{"compound": "4H-SiC", "system": "defect pair of substitutional Sc on the Si site and substitutional F on the C site, most favourable atomic arrangement for each defect charge", "method": "hybrid DFT (HSE06)", "remark": "its two charges lie on unlike sites or axes; not checked against measurements", "transition level ε(1+/0) measured from the VBM [eV]": 1.60, "pressure coefficient of ε(+1/0) − E_V [meV/GPa]": 7, "d[E_C − ε(+1/0)]/dP [meV/GPa]": -5}
{"compound": "quartz (SiO2)", "space_group": "P3221", "system": "defect pair of substitutional Zr on the Si site and substitutional F on the O site, most favourable atomic arrangement for each defect charge", "method": "hybrid DFT (HSE06)", "remark": "not checked against measurements", "transition level ε(1+/1−) measured from the VBM [eV]": 5.20, "pressure coefficient of ε(+1/-1) − E_V [meV/GPa]": 75, "d[E_C − ε(+1/-1)]/dP [meV/GPa]": 31}
{"compound": "MgAl2O4 spinel", "system": "substitutional Pd on the Mg site", "method": "r2SCAN with HSE06 band edges", "remark": "less sure for a partly filled d or f shell; a charge may not be stable; an unsure finite-size correction; the carriers may be the host's own; the host's gap may be too narrow", "transition level ε(3+/2+) measured from the VBM [eV]": 0.09, "transition level ε(3+/2+) measured down from the CBM [eV]": 7.09}
{"compound": "calcium atom replacing tungsten in a free-standing 2H-WSe2 monolayer", "method": "dielectric-dependent range-separated hybrid r2SCAN", "remark": "such values missed their lab check", "transition level ε(1+/0) measured from the VBM [eV]": 0.31, "transition level ε(1+/0) measured down from the CBM [eV]": 2.27, "CTL (+1/0) w.r.t. vacuum [eV]": -5.46, "transition level ε(0/1−) measured from the VBM [eV]": 1.15, "transition level ε(0/1−) measured down from the CBM [eV]": 1.43, "CTL (0/-1) w.r.t. vacuum [eV]": -4.62}
{"compound": "Si", "system": "defect pair of C at an interstitial site and Sn on a lattice site, spin state with total moment 0 μB for defect charge 0 and 1 μB for defect charge -1", "method": "DFT (r2SCAN)", "remark": "this method missed its lab check", "transition level ε(0/1−) measured from the VBM [eV]": 0.76, "transition level ε(0/1−) measured down from the CBM [eV]": 0.01}
{"compound": "Co atom dissolved interstitially in amorphous Ge2As3Se5", "system": "most stable site in each amorphous cell, cell-averaged", "method": "DFT (r2SCAN)", "remark": "not checked against measurements; a learned potential made the glass; the guest binds to a flaw of the glass in some cells", "transition level ε(2+/1+) measured from the VBM [eV]": 0.00, "transition level ε(1+/0) measured from the VBM [eV]": 0.66, "transition level ε(0/1−) measured from the VBM [eV]": 0.79}
{"compound": "Ag on Mo's site in free-standing monolayer 2H-MoSe2", "method": "rev-vdW-DF2", "remark": "such values missed their lab check", "transition level ε(1+/0) measured from the VBM [eV]": 0.14, "transition level ε(1+/0) measured down from the CBM [eV]": 1.35, "CTL (+1/0) w.r.t. vacuum [eV]": -5.39, "transition level ε(0/1−) measured from the VBM [eV]": 1.01, "transition level ε(0/1−) measured down from the CBM [eV]": 0.49, "CTL (0/-1) w.r.t. vacuum [eV]": -4.53}
{"compound": "zinc-blende BP", "space_group": "F-43m", "system": "substitutional Sr on the B site", "method": "r2SCAN with HSE06 band edges", "remark": "not converged with the cell's size; this method missed its lab check", "transition level ε(1+/0) measured from the VBM [eV]": 0.51, "transition level ε(1+/0) measured down from the CBM [eV]": 1.45, "transition level ε(0/1−) measured from the VBM [eV]": 1.18, "transition level ε(0/1−) measured down from the CBM [eV]": 0.79}
{"compound": "ordered Mg0.5Zn0.5Se", "space_group": "P-4m2", "system": "substitutional Be on the Mg site, ordered alloy", "method": "DD-RSH-CAM", "remark": "a charge may not be stable", "transition level ε(2+/0) measured from the VBM [eV]": 0.28, "transition level ε(2+/0) measured down from the CBM [eV]": 3.48}
{"compound": "wurtzite ZnO", "space_group": "P63mc", "system": "Tc on Zn's site, net spin 3 μB at charge +2 and 4 μB at charge +1, in a metastable form at charge +2", "method": "DFT (r2SCAN)", "remark": "this method missed its lab check", "transition level ε(2+/1+) measured from the VBM [eV]": 1.15, "transition level ε(2+/1+) measured down from the CBM [eV]": 0.11}
{"compound": "Ge", "system": "defect pair of N on a lattice site and C on a lattice site, most favourable atomic arrangement for each defect charge", "method": "hybrid DFT (HSE06)", "transition level ε(0/1−) measured from the VBM [eV]": 0.34, "pressure coefficient of ε(0/-1) − E_V [meV/GPa]": -5, "d[E_C − ε(0/-1)]/dP [meV/GPa]": 56}
{"compound": "ferroelectric LiTaO3", "system": "substitutional vanadium on the Ta site", "method": "r2SCAN with HSE06 band edges", "remark": "less sure for a partly filled d or f shell; the host's gap is unsure; this method missed its lab check", "transition level ε(0/1−) measured from the VBM [eV]": 3.32, "transition level ε(0/1−) measured down from the CBM [eV]": 2.12, "transition level ε(1−/2−) measured from the VBM [eV]": 3.72, "transition level ε(1−/2−) measured down from the CBM [eV]": 1.72, "transition level ε(2−/3−) measured from the VBM [eV]": 4.69, "transition level ε(2−/3−) measured down from the CBM [eV]": 0.74}
{"compound": "ordered Ga0.75Al0.25P", "space_group": "P-43m", "system": "substitutional Pd on the Ga site, ordered alloy", "method": "DD-RSH-CAM", "remark": "less sure for a partly filled d or f shell; a charge may not be stable", "transition level ε(2−/3−) measured from the VBM [eV]": 2.32, "transition level ε(2−/3−) measured down from the CBM [eV]": 0.06}
{"compound": "alpha-quartz GeO2", "space_group": "P3121", "system": "F at an interstitial site", "method": "G0W0@r2SCAN + r2SCAN relaxation energies", "remark": "a lower state may be missing; the host's gap may be too narrow; not converged with the cell's size; not checked against measurements", "transition level ε(0/1−) measured from the VBM [eV]": 2.32}
{"compound": "hexagonal La2O3", "space_group": "P-3m1", "system": "Pt on La's site", "method": "r2SCAN with HSE06 band edges", "remark": "spin-orbit coupling matters here, and is left out; less sure for a partly filled d or f shell; r2SCAN misplaces the host's 4f levels; a charge may not be stable; an unsure finite-size correction; the carriers may be the host's own; the host's gap may be too narrow", "transition level ε(6+/5+) measured from the VBM [eV]": 0.23, "transition level ε(6+/5+) measured down from the CBM [eV]": 5.05}
{"compound": "α-Al2O3", "space_group": "R-3c", "system": "substitutional Ni on the Al site, spin state with total moment 2 μB for defect charge -1 and 1 μB for defect charge -2", "method": "HISS", "remark": "this method missed its lab check", "transition level ε(1−/2−) measured from the VBM [eV]": 7.63, "transition level ε(1−/2−) measured down from the CBM [eV]": 1.81}
{"compound": "AlN", "system": "substitutional Os on the Al site, spin state with total moment 2 μB for defect charge -1 and 3 μB for defect charge -2", "method": "DFT (r2SCAN)", "remark": "this method missed its lab check", "transition level ε(1−/2−) measured from the VBM [eV]": 3.89, "transition level ε(1−/2−) measured down from the CBM [eV]": 1.02}
{"compound": "wurtzite GaN", "space_group": "P63mc", "system": "Ca on Ga's site next to a vacancy of Ga, net spin 0 μB at charge 0 and 1 μB at charge -1", "method": "DFT (r2SCAN)", "remark": "this method missed its lab check", "transition level ε(0/1−) measured from the VBM [eV]": 1.15, "transition level ε(0/1−) measured down from the CBM [eV]": 1.21}
{"compound": "an extra Ir atom in amorphous Nb2O5", "system": "mean over cells' lowest sites", "method": "PBEsol on r2SCAN geometries", "remark": "not checked against measurements; a learned potential made the glass", "transition level ε(3+/1+) measured from the VBM [eV]": 1.77}
{"compound": "rhombohedral LaAlO3", "system": "N at an interstitial site", "method": "r2SCAN with HSE06 band edges", "remark": "a lower state may be missing; r2SCAN misplaces the host's 4f levels; a charge may not be stable; the host's gap may be too narrow", "transition level ε(2+/1+) measured from the VBM [eV]": 1.75, "transition level ε(2+/1+) measured down from the CBM [eV]": 3.57, "transition level ε(1+/0) measured from the VBM [eV]": 1.75, "transition level ε(1+/0) measured down from the CBM [eV]": 3.57}
{"compound": "Ni_ads on free-standing monolayer puckered SnS", "method": "dielectric-dependent range-separated hybrid r2SCAN", "remark": "the same atoms are lower as another defect; a charge is only barely stable; such values missed their lab check", "transition level ε(0/1−) measured from the VBM [eV]": 2.40, "transition level ε(0/1−) measured down from the CBM [eV]": 0.68, "CTL (0/-1) w.r.t. vacuum [eV]": -3.27}
{"compound": "InGaZnO4", "space_group": "P2/m", "system": "defect pair of F at an interstitial site and substitutional Hf on the In site, cation-ordered structure, In site coordinated by 6 O, average distance 2.19 Å, total magnetic moment 1 μB for q = +1 and 0 μB for q = 0, metastable configuration for q = 0", "method": "DD-r2SCAN", "transition level ε(1+/0) measured from the VBM [eV]": 1.96, "transition level ε(1+/0) measured down from the CBM [eV]": 2.13}
{"compound": "GaAs", "system": "substitutional Na on the Ga site, most favourable atomic arrangement for each defect charge", "method": "DFT (r2SCAN)", "remark": "the spin is unsure", "transition level ε(0/1−) measured from the VBM [eV]": 0.09, "pressure coefficient of ε(0/-1) − E_V [meV/GPa]": -5, "d[E_C − ε(0/-1)]/dP [meV/GPa]": 116}
{"compound": "B-Nb2O5", "system": "substitutional Co on the Nb site", "method": "r2SCAN with HSE06 band edges", "remark": "less sure for a partly filled d or f shell; the host's gap is unsure; this method missed its lab check", "transition level ε(2−/3−) measured from the VBM [eV]": 2.76, "transition level ε(2−/3−) measured down from the CBM [eV]": 1.30}